Computed values

At the hybrid DFT (HSE06) level, rock-salt zinc oxide (space group #225) shows a computed smallest direct gap of 3.912 eV. Experiment gives ZnO (P63mc) a band gap of 3.3 eV (298 K).

At the TASK level, InAl2PAs2 (space group P3m1) (-1% uniaxial strain along [0001]) shows a computed smallest direct gap of 2.404 eV.

At the mTASK level, ZrAuIn (space group #216) shows a computed smallest direct gap of 1.093 eV.

According to hybrid DFT (HSE06), RbCsI2O6 (space group Pm) has a computed smallest direct gap of 4.326 eV.

At the DFT-LDA level, Pb₂SnBr₆ (space group #166) shows a computed smallest direct gap of 1.938 eV.

According to hybrid DFT (HSE06), Mg₂YNbO₆ (space group #146) (at the lattice parameters of Mg₂ScNbO₆) has a computed smallest direct gap of 5.483 eV.

At the DFT (r2SCAN) level, Al₇PSb₆ (space group #119) shows a computed smallest direct gap of 1.181 eV.

According to MGGAC, ordered Ca₀.₂₅Sr₀.₇₅S (space group #123) has a computed smallest direct gap of 3.303 eV.

At the BLYP+D3 level, C₂H₆Zn (space group #14) (external pressure of 0.5 GPa) shows a computed smallest direct gap of 4.728 eV.

At the CAM-B3LYP level, Sr3Ag2Mg2P4 (space group P-3m1) shows a computed smallest direct gap of 3.830 eV.

At the hybrid DFT (HSE06) level, Lu₂O₂Te (space group #164) (+1% biaxial (101̄0) strain at constant perpendicular cell length) shows a computed smallest direct gap of 1.025 eV, an energy relative to the unstrained cell of 2.907 meV/atom and a mean in-plane stress, positive in tension of 2.535 GPa.

According to hybrid DFT (HSE06), SrB2PtO6 (space group R-3) (at 4 GPa) has a computed smallest direct gap of 4.306 eV.